Formula, Space group, Case, Method, Result
HfTaSe4, -, "ultrathin sheet, +1% biaxial strain in its plane", DFT-PBE, "D(E) averaged from about 0.2 eV below to about 0.2 eV above EF 0.378 states/eV per atom; E_strained − E_unstrained 1.748 meV atom⁻¹; average in-plane stress σ2D (+ tensile, − compressive) 0.871 N/m"
LaLuO3, "P21/m, #11", -, DFT-PBE, average electron effective mass 1.37 m_0